Computed values

EAM (force field) run on Ni5Pt [P4/mmm, no. 123], in the unit cell of CoNi5 finished: softest optical mode frequency at q = 0 (negative if unstable) = 81.46 cm⁻¹
PET-OMat-S (machine-learned potential) run on Ga2BaSi2 [P-3m1, no. 164] (remark: without LO-TO splitting) finished: highest phonon wavenumber at q = 0 (without LO–TO splitting) = 262 cm⁻¹
HSE06 run on PdNb2Si2 [Immm, no. 71], uniaxial [100] strain of -0.75% finished: calculated band gap Eg = 0.00 eV
r2SCAN run on HfSc2MgO6 [R3, no. 146] finished: softest optical mode frequency at q = 0 (negative if unstable) = 176.0 cm⁻¹, mean clamped-ion dielectric constant = 4.066, long-wavelength refractive index n∞ averaged over polarisation directions = 2.016, refractive index difference ne − no = -0.062
rMS-RPBEl run on CuAu2Zn [P4/mmm] (remark: doubtful) finished: mean carrier speed at the Fermi energy = 9.464 10⁵ m/s
DD-RSH-CAM run on ilmenite-type lithium metaarsenate [R-3, no. 148] finished: calculated band gap Eg = 7.71 eV
PET-MAD-S 1.6 (machine-learned potential) run on Cd4Sn2SeTe5 [P3m1, no. 156] finished: volume per atom = 28.7 Å3/atom
SevenNet-0 (machine-learned potential) run on Cu5AgTa2 [P4/mmm, no. 123] finished: arithmetic mean of the Voigt and Reuss shear moduli = 49.36 GPa, Hill Young's modulus EH = 136.4 GPa, elastic modulus C11 = 268.7 GPa, elastic modulus C12 = 121.3 GPa, elastic modulus C13 = 179.2 GPa, elastic modulus C33 = 248.4 GPa
r2SCAN run on ZnNi3Si2 [P6/mmm, no. 191] finished: bulk resistivity at room temperature = 15.4 μΩ·cm
PBEsol run on NbWGe2Si2 [Cm, no. 8] finished: B0 = 188 GPa
r2SCAN0 run on AgKSe [P6_3/mmc, no. 194] finished: calculated direct gap Eg,dir = 1.964 eV
PET-OMat-S (machine-learned potential) run on Fe6InSi [P4/mmm] finished: elastic modulus C44 = 120.4 GPa, Poisson's ratio from the Hill-averaged bulk and shear moduli = 0.333, polycrystalline longitudinal sound velocity = 4.957 km/s, polycrystalline transverse sound velocity = 2.480 km/s, Debye characteristic temperature from elastic data = 358.3 K
r2SCAN+SOC run on AuAg [Pmma, no. 51] finished: volume per atom = 17.3 Å3/atom
HSE06 run on KHI2 [I4/mcm, no. 140] (remark: without LO-TO splitting) finished: highest phonon wavenumber at q = 0 (without LO–TO splitting) = 686 cm⁻¹
PBEsol run on GaAl3Cu4Ge4 [I4mm, no. 107] (remark: without LO-TO splitting) finished: highest phonon wavenumber at q = 0 (without LO–TO splitting) = 317 cm⁻¹
PBEsol run on AlGa2 [C2/m, no. 12] finished: E_f = 0.00 eV per atom